DFT results

Compound  System  Method  Remark  Result
β-Ga2O3  complex formed by a Ti substitutional on Ga and a N substitutional on O (Ti_Ga–N_O)  DFT-HSE06  -  μ_spin(q = +2) 0 μB; μ_spin(q = +1) 1 μB; μ_spin(q = 0) 0 μB
cassiterite (SnO2)  oxygen divacancy (V_O–V_O)  DFT-HSE06  v_O–v_O(+4) may not be converged  μ_spin(q = +4) 0 μB
baddeleyite-type HfO2  complex formed by a Ti substitutional on Hf and a S substitutional on O (Ti_Hf–S_O)  DFT-HSE06  -  μ_spin(q = +4) 0 μB; μ_spin(q = +2) 0 μB; μ_spin(q = 0) 0 μB; μ_spin(q = -1) 1 μB; μ_spin(q = -2) 2 μB
diamond (C)  complex formed by a S substitutional and a Ge substitutional (S_C–Ge_C)  DFT-HSE06  -  μ_spin(q = +2) 0 μB; μ_spin(q = +1) 1 μB; μ_spin(q = 0) 0 μB; μ_spin(q = -1) 1 μB